Crystal  Space group  Case  Method  Seebeck coefficient at 300 K (doping 1e+18 per cm³) [μV/K]  Seebeck coefficient at 300 K (doping 1e+19 per cm³) [μV/K]  Seebeck coefficient at 300 K (doping 1e+20 per cm³) [μV/K]
Li(NH₃)I  Cmc2₁  CB electrons  HSE06 with spin–orbit coupling  -371  -183  -55